gas-phase dissociation ZrF(NMe2)⁺ → ZrF⁺ + NMe2 | ωB97M-V//ωB97X-D3(BJ) (remark: not checked against measurements) | dissociation energy at 0 K 4.43 eV
magnesium-doped ZrO2 in the polar Pca2_1 phase, Mg on 3.12% of cation sites with compensating V_O on 1.56% of O sites, film orientation (111), biaxial strain -3%, alloy model: one Zr31MgO63 SQS, domain state: single, tensor axes: 1 = long axis, 3 = P direction from the fluorite reference | DFT-r2SCAN (remark: not checked against measurements) | second-order elastic constant C44 82 GPa | second-order elastic constant C55 83 GPa | second-order elastic constant C66 118 GPa
gaseous [AlMe2(OAc)]2 | PBE0-D3(BJ) | magnitude of the dipole moment 1.71 D | orbital energy of the HOMO -7.03 eV | calculated E_LUMO − E_HOMO 6.20 eV | zero-point vibrational energy 652.8 kJ/mol | standard entropy S° at 298 K 644 J/(mol K) | wavenumber of the strongest IR-active mode in the harmonic approximation 1700 1/cm
bond scission of adsorbed AlH2Cl that gives AlH2* and Cl* on ruthenium (0001) | rev-vdW-DF2 (remark: this method puts whole depositions too far uphill) | ΔrE for separately adsorbed species 0.29 eV